Computed values

Task: estimate the r²SCAN result for In on Si's site in diamond cubic Si [Fd-3m] (charge -1) (remark: such values missed their lab check; one k-point can split like atoms by about 0.3 eV; the frozen core may make Si's shifts 10 to 20% too large).
Answer: initial-state Si 2p BE shift vs. the perfect crystal (avg. of 4 atoms, 2.5 Å from defect center) -0.78 eV and initial-state Si 2p BE shift vs. the perfect crystal (avg. of 11 atoms, 3.9 Å from defect center) -0.33 eV